DFT results

A Si atom (bonded to 2 H, and to 2 Si and Ti of the surface) of intact adsorbed SiH2 on clean C54 TiSi2(001) surface (adsorbate coverage of 0.64 per nm²) was studied in PBEsol ΔSCF on r2SCAN+rVV10 geometries (remark: its lab check passed, but had no case like this; the thin slab distorts; the surface is metastable, as it has a lower form), where its core-level Si 2p3/2 binding energy (from the Fermi level, calibrated to one measured line) equals 99.81 eV and its core-level Si 2p3/2 binding-energy shift (relative to the substrate's own line) equals 0.66 eV.
Within rev-vdW-DF2, the reaction CuI* → Cu* + I* on Al-terminated θ-CuAl2(001) precovered with 3.4 CH3CH(CH2)CH3 per nm² (supercell area of 1.46 nm²) (remark: the surface itself rearranges; DFT didn't follow the whole path) is found to have a Cu-I distance in the transition state (breaking bond) of 2.56 Å, a magnitude of the transition state's imaginary frequency (rigid slab) of 20 cm-1, a net Bader charge on the adsorbate in the transition state of -0.97 e and a zero-point correction to the forward barrier of -0.01 eV.
Within PBEsol, vacancy-compensated Er-doped Pca2₁ HfO2, Er on 6.25% of cation sites and vacancies on 1.56% of O sites (film orientation (001), biaxial strain +2%, one Hf30Er2O63 SQS, switching path: uniform, polar ↔ spacer layer swap) (remark: not checked against measurements; probably an upper bound) is found to have a switching barrier of 17.5 meV per formula unit.
Within r2SCAN, a Ge dangling bond (backed by three Ge) near the interface of GeO2 on Ge(001) (1.5 Å into the Ge from interface 2, total charge 0, reaction: Ge-H → H in one of that atom's back bonds) (remark: one path at one site in one model; not checked against measurements) is found to have a forward barrier of 1.39 eV, a reverse barrier of 0.26 eV and a reaction energy (final less initial state) of 1.13 eV.
Within RPBE//rev-vdW-DF2, RhCl(CO)2(a) → RhCl(CO)(a) + CO(a) on hydrogen-precovered rhodium (211) at 11.2 H nm⁻² (supercell area of 1.07 nm²) (remark: the barrier may be too high, as the path starts above the reactants' lowest state) is found to have an activation barrier from the adsorbed reactant of 0.33 eV and an energy of the transition state less that on the clean surface, both relative to the gas of 0.98 eV.
The complex formed by a Ti atom occupying a Hf lattice site and a Ba atom occupying a Hf lattice site in monoclinic hafnia (charge -3, spin 1/2, about C1 symmetry, nucleus: O with 1 Ti at 1.83 Å, 1 Hf at 2.03 Å and 1 Ba at 2.40 Å, 1.83 Å from the atom with the most spin) was studied in DD-PBE0 on HSE06 geometries, where its isotropic ¹⁷O hyperfine coupling a equals 5.38 MHz, its axial ¹⁷O hyperfine coupling b (A∥ = a + 2b) equals -1.00 MHz, its quadrupole coupling eQVzz/h of ¹⁷O equals 2.12 MHz and its net spin on the atom (in its Voronoi cell) equals -0.014 electrons.
Within ωB97X-D3(BJ), the transition state of the gas-phase protolysis Cu(hfac)(cod) + HI → Cu(cod)I + Hhfac (singlet path; Hhfac: hexafluoroacetylacetone (enol), cod: 1,5-cyclooctadiene, hfac: hexafluoroacetylacetonate) is found to have a magnitude of the imaginary frequency of 139 cm-1 and a total Hirshfeld charge on the first reactant's atoms of -0.06 e.
Re adatom on free-standing monolayer 2H-MoS2 was studied in HSE06 (remark: the same atoms are lower as another defect; such sites, shapes and spins missed their lab check), where its net spin moment (charge +2) equals 5 μB, its distance from the Re atom to its nearest neighbour, S (charge +2) equals 2.38 Å, its height of the Re atom above the sheet's outer atomic plane (charge +2) equals 1.43 Å, its Bader charge of the Re atom (charge +2) equals 1.02 e, its net spin moment (charge +1) equals 6 μB and its distance from the Re atom to its nearest neighbour, S (charge +1) equals 2.65 Å.
Bi_i in amorphous Ir45Ta55 (relaxed from the largest voids, site-averaged) was studied in r2SCAN (remark: a learned potential made the glass), where its Bader charge of Bi (at the easiest hop's saddle) equals -0.16 e, its Bader volume of Bi (at the easiest hop's saddle) equals 21.1 Å³, its magnetic moment of Bi (at the easiest hop's saddle) equals 0 μB and its distance from Bi to its nearest atom (at the easiest hop's saddle) equals 2.60 Å.
An O atom (of a hydroxyl; neighbours Zn at 1.98 Å (which has 4 O), Zn at 2.00 Å (4 O), In at 2.20 Å (5 O); H at 1.007 Å; 1.01 Å from the defect) at interstitial H (charge +1; as a hydroxyl; nearest metals Zn at 2.4 Å, Zn at 2.4 Å, In at 2.6 Å, Ga at 2.7 Å and In at 2.9 Å) in amorphous In-Ga-Zn oxide (In:Ga:Zn = 5:1:6) was studied in r2SCAN ΔSCF (remark: a learned potential made the glass; without the cell's charged background, about 0.2 eV higher per unit of positive charge), where its core-level O 1s binding-energy shift (relative to its element's mean in the defect-free film) equals 2.03 eV.
F_i in a-In-Ga-O (In:Ga = 1:1) was studied in HSE06 (remark: a learned potential made the glass; not checked against measurements; a lower hop is often missed; one hop doesn't show how mobile it is), where its standard deviation over sites of the lowest single-hop barrier (charge -1, F moves to another place) equals 0.27 eV.
The complex formed by a H interstitial defect and an Y atom occupying a Hf lattice site in HZO (HfZrO4) (Pc) (polar orthorhombic phase, Hf and Zr in alternate (001) planes, charge -1, spin 1/2, about C1 symmetry, nucleus: Hf with 7 O at 2.06 to 2.20 Å, 3.38 Å from the atom with the most spin) was studied in DD-PBE0 on HSE06 geometries (remark: this charge is never the stable one), where its net spin on the atom (in its Voronoi cell) equals 0.043 electrons.